Computed values

When IrFe3Si4 (R3) is calculated with DFT (LDA), the average DOS within approximately ±0.2 eV of the Fermi level is 0.806 states/eV per atom, the spin polarization near the Fermi level is 20.20 % and the largest single-site spin moment (m_max) is 0.394 Bohr magnetons. We ran PBEsol+DMFT on Mo2As2P (Amm2) and found that its maximum long-time d-shell magnetic moment in the paramagnetic phase is 0.079 Bohr magnetons, its largest equal-time local magnetic moment of any d shell is 1.740 Bohr magnetons and its effective mass enhancement is 1.086. When ordered LaRhSi0.5Ge0.5N (Imma) is calculated with DFT-r2SCAN, the average DOS within approximately ±0.4 eV of the Fermi level is 0.336 states/eV per atom. We ran DFT-r2SCAN on Pt (R-3m) and found that its crystallographic density Dx is 21.10 g/cc, its average distance from each atom to its closest neighbor is 2.753 Å, its a-axis length is 2.753 Å, its lattice constant c is 21.05 Å and its mean Pt-site bond distance (CN = 12) is 2.791 Å. When Pt (cubic, Fm-3m) is measured, the density is 21450 kg/m³ (293 K).